Computed values

A fluorine substitutional on oxygen neighboring a lanthanum substitutional on hafnium in baddeleyite-type hafnium oxide (lowest formation energy configuration for each q) was studied in r2SCAN (remark: not checked against measurements), where its lowest diagonal component of the elastic dipole tensor in its principal axes, for charge state -2 and a Fermi level at the valence band edge (positive if it swells the crystal) equals 16.2 eV, its elastic dipole P_mid (intermediate eigenvalue, positive for outward expansion of the crystal), charge -2, EF = VBM equals 20.0 eV and its largest principal value of the elastic dipole tensor in charge state -2 with the Fermi level at the VBM (positive for lattice expansion) equals 26.0 eV.